{"compound": "ThOI2", "space_group": "R3m", "system": "sheet, 2-layer stack", "method": "HSE06+D3(BJ)", "calculated lowest direct bandgap [eV]": 2.473}